DFT results

Crystal; Space group; Case; Functional; Remark; Result
K2AuBr4; P4/mmm; neutral Br vacancy, 28-atom cell; DFT (r2SCAN); -; density of states within about 0.4 eV of the Fermi level 0.266 states/eV per atom
ordered Ge0.5Si0.5O2; P2221; neutral vacant O site (next to 2 Si), 24-atom cell, from the pure elements; DFT (LDA); doubtful: it includes the strain energy of another functional's geometry; defect formation energy 5.68 eV